Calculated properties

Calculations on rock-salt EuTe (space group Fm-3m) with r2SCAN+rVV10 yield a single-axis rms displacement u_rms (Eu, 298 K) of 0.105 Å and a single-axis rms displacement u_rms (Te, 298 K) of 0.101 Å.
Calculations on trigonal lithium samarium antimonide Li₃SmSb₂ (space group P-3m1) with r2SCAN meta-GGA yield a single-axis rms displacement u_rms (Li, 298 K) of 0.143 Å, a single-axis rms displacement u_rms (Sm, 298 K) of 0.091 Å and a single-axis rms displacement u_rms (Sb, 298 K) of 0.090 Å.
Calculations on A15 Ta₃Sb with r2SCAN meta-GGA yield a single-axis rms displacement u_rms (Ta, 298 K) of 0.057 Å and a single-axis rms displacement u_rms (Sb, 298 K) of 0.061 Å.
Calculations on monoclinic barium calcium iron nitride BaCaFeN₂ (space group C2/m) with r2SCAN meta-GGA yield a single-axis rms displacement u_rms (Ba, 298 K) of 0.095 Å, a single-axis rms displacement u_rms (Ca, 298 K) of 0.097 Å, a single-axis rms displacement u_rms (Fe, 298 K) of 0.090 Å and a single-axis rms displacement u_rms (N, 298 K) of 0.102 Å.
Calculations on monoclinic LaCrO₄ (lanthanum chromate(V)) (space group P2₁/c) with r2SCAN+U yield a single-axis rms displacement u_rms (La, 298 K) of 0.080 Å, a single-axis rms displacement u_rms (Cr, 298 K) of 0.075 Å and a single-axis rms displacement u_rms (O, 298 K) of 0.104 Å.
With r2SCAN meta-GGA, we obtain for orthorhombic Sr₂PN₃ (space group Cmce) a single-axis rms displacement u_rms (Sr, 298 K) of 0.077 Å, a single-axis rms displacement u_rms (P, 298 K) of 0.058 Å and a single-axis rms displacement u_rms (N, 298 K) of 0.077 Å.
Calculations on orthorhombic Rb₃AsO₄ (rubidium arsenate) (space group Pnma) with r2SCAN meta-GGA yield a single-axis rms displacement u_rms (Rb, 298 K) of 0.141 Å, a single-axis rms displacement u_rms (As, 298 K) of 0.102 Å and a single-axis rms displacement u_rms (O, 298 K) of 0.156 Å.
Calculations on orthorhombic calcium silver vanadium oxide CaAgVO₄ (space group Pnma) with r2SCAN meta-GGA yield a single-axis rms displacement u_rms (Ag, 298 K) of 0.158 Å, a single-axis rms displacement u_rms (Ca, 298 K) of 0.095 Å, a single-axis rms displacement u_rms (V, 298 K) of 0.078 Å and a single-axis rms displacement u_rms (O, 298 K) of 0.110 Å.
With r2SCAN meta-GGA, we obtain for orthorhombic Rb₃PO₄ (rubidium phosphate) (space group Pnma) a single-axis rms displacement u_rms (Rb, 298 K) of 0.135 Å, a single-axis rms displacement u_rms (P, 298 K) of 0.099 Å and a single-axis rms displacement u_rms (O, 298 K) of 0.143 Å.
With r2SCAN meta-GGA, we obtain for orthorhombic AgCuS (silver copper sulfide) (space group Cmcm) a single-axis rms displacement u_rms (Ag, 298 K) of 0.195 Å, a single-axis rms displacement u_rms (Cu, 298 K) of 0.145 Å and a single-axis rms displacement u_rms (S, 298 K) of 0.128 Å.
Calculations on rhombohedral CaSiF₆ (calcium hexafluorosilicate) (space group R-3) with r2SCAN meta-GGA yield a single-axis rms displacement u_rms (Ca, 298 K) of 0.107 Å, a single-axis rms displacement u_rms (Si, 298 K) of 0.096 Å and a single-axis rms displacement u_rms (F, 298 K) of 0.144 Å.
Calculations on BaSi6ON8 (space group Imm2) with r2SCAN meta-GGA yield a single-axis rms displacement u_rms (Ba, 298 K) of 0.105 Å, a single-axis rms displacement u_rms (Si, 298 K) of 0.053 Å, a single-axis rms displacement u_rms (O, 298 K) of 0.079 Å and a single-axis rms displacement u_rms (N, 298 K) of 0.069 Å.